DFT results

crystal & symmetry & case & functional & remark & result \\
\hline
In3GaN4 & P3m1 & neutral vacancy on the In sublattice (VIn) (site 1 of 3), calculated in a cell of 32 atoms & revPBE+D3(BJ) & - & total spin moment per cell 2.933 μB; largest atomic spin magnetic moment 0.247 μB \\
wurtzite InP & P63mc & neutral In vacancy, 36-atom cell, In-rich & DFT (PBE) & doubtful & formation energy 4.1 eV \\